First-principles data

formula, space group, functional, bulk modulus [GPa]
InSn₄Sb₇, P2₁/m, r2SCAN+rVV10, 43
Ni₃H₂Se, P4/nmm, DFT-PBEsol, 63